Calculated properties

Crystal  Symmetry  Case  Functional  Remark  Result  experimental value
Au(110) surface  Im-3m, cubic  11.5 Å thick layer  EAM (force field)  -  surface energy 0.95 J/m2  Au (fcc, Fm-3m): mean surface energy 1.4 J/m²
HfSnSe4  P-3m1, trigonal  Sn-site Sb, on 1 of 4 sublattice sites  PBE+D3(BJ)  doubtful  substitution energy 0.77 eV  -
ZrWCO  R3m, rhombohedral  -  DFT (PBE)  -  density of states within about 0.4 eV of the Fermi level 0.336 states/eV per atom  -
ordered Zr0.5Ti0.5Br  P3m1, trigonal  -  PBE+D3(BJ)  -  lattice constant a 3.337 Å; lattice constant c 9.303 Å; density 5.534 g/cm³; mean distance to the nearest neighbour 2.683 Å; mean spacing of the layers 9.303 Å  -
PbCdF4  R-3m, rhombohedral  -  DFT (PBEsol)  doubtful: it includes the strain energy of another functional's geometry  formation energy -2.21 eV/atom  -
SnGe4SiN8  C2/m, monoclinic  neutral vacant N site (next to 3 Ge and 1 Sn), 28-atom supercell, referenced to the pure elements  SevenNet-l3i5 (machine-learned potential)  -  formation energy 1.15 eV  -
TiFe  Pm-3m, cubic  neutral vacant Fe site, periodic cell with 32 atoms  DFT (PBE)  -  mean outward shift of the defect site's first shell of neighbours -0.058 Å; largest shift of a host atom 0.058 Å  -
corundum-type In2O3  R-3c, rhombohedral  In-site Ge, on 1 of 12 sublattice sites  DFT (PBE)  -  substitution energy 0.77 eV  -
ordered NbSe1.5Te0.5  P3m1, trigonal  neutral Te-on-Se antisite defect (site 2 of 3), biaxially strained by +1% in the (0001) plane, cell of 24 atoms  DFT-LDA  -  density of states within about 0.4 eV of the Fermi level 0.682 states/eV per atom  -
NbP  Imm2, orthorhombic  with +0.75% equibiaxial strain applied parallel to (100)  DFT (PBEsol)  -  calculated gap between filled and empty levels 0.000 eV  -
Fe4Ni(100) surface  C2/m, monoclinic  11.5 Å thick layer  revPBE  -  net magnetic moment 2.24 μB/atom  -
PdAg2  C2/m, monoclinic  -  DFT (PBEsol)  -  volume 15.8 Å³/atom  -